First-principles data

rSCAN run on rhombohedral YFeO3 [R-3c] finished: mean density of states in a window of roughly ±0.2 eV centred on E_F = 0.148 states/eV per atom, spin polarisation in the vicinity of the Fermi level = -13.36 %, maximum spin magnetic moment on a single atom = 4.140 μB